Calculated properties

At the GGA-PBEsol level, ordered Ni3Ga0.5Al0.5 (P4/mmm) ((001) biaxial strain, ε∥ = +2%, ε⊥ = 0) shows an average DOS within approximately ±0.2 eV of the Fermi level of 0.935 states/eV per atom, a spin polarization near EF of -44.22 %, a largest local spin magnetic moment μ_spin of 0.266 Bohr magnetons and a mean in-plane stress σ∥ (positive = tensile) of 7.874 GPa.
According to GGA-PBE, AlMoB3 (Cm) has an average DOS within approximately ±0.2 eV of the Fermi level of 0.070 states/eV per atom.